Simulation summary

- Ga3AsSb2 (P3m1), Sn dopant on a Ga site (SnGa) (next to 1 As and 3 Sb), 1 in every 12 substituted: PBE density of states within about 0.4 eV of the Fermi level 0.127 states/eV per atom
- (11-20)-oriented GaAlAsSb surface (R3m), t_film = 10.6 Å: LDA ionization energy 5.07 eV
- Pd12InPb3 (Im-3m): PBE volume 17.4 Å³/atom
- HfTiO4 (Pc): optB88-vdW calculated smallest direct gap 3.389 eV
- HfTa2NbC4 (P2/m), neutral Hf-on-Ta antisite (HfTa) (site 2 of 2), 32-atom host supercell, chemical potentials taken from the elemental phases: PET-OMAD-S (machine-learned potential) defect formation energy -0.69 eV
- (110)-oriented D03 Cu3Al surface, t_film = 8.3 Å: LDA (remark: doubtful: it includes the strain energy of another functional's geometry) surface energy 2.03 J/m2
- Sc2Bi2As3I3 (C2/m), sheet, 2 layers: PBE+D3(BJ) cleavage energy 0.45 J/m2
- TaNbO5 (P21/m), neutral Ta-on-Nb antisite (TaNb), 28-atom host supercell, chemical potentials taken from the elemental phases: LAK (remark: doubtful: it includes the strain energy of another functional's geometry) defect formation energy -0.72 eV
- Pt3Se2Te4 (Cm), Bi substituting for Te (site 1 of 4), 8.33% Bi: PBE lattice constant a 12.76 Å, lattice constant b 4.008 Å, lattice constant c 8.833 Å, mean distance from the doped site to its 3 nearest neighbours 2.800 Å, change in volume per atom 1.047 %
- CuZnS2 (P3m1): PET-MAD-S 1.6 (machine-learned potential) lowest optical phonon at the zone centre (negative if imaginary) 51.87 cm⁻¹
- AlBN2 (P-4m2), neutral Al-on-B antisite (AlB), 32-atom host supercell, chemical potentials taken from the elemental phases: SCAN (remark: doubtful: it includes the strain energy of another functional's geometry) defect formation energy -1.64 eV
- YAgGe (P31m), Si dopant on a Ge site (SiGe) (next to 3 Ag and 6 Y), 1 in every 9 substituted: PBEsol lattice constant a 7.040 Å, lattice constant c 4.167 Å, mean distance from the doped site to its 9 nearest neighbours 2.856 Å, change in volume per atom -0.304 %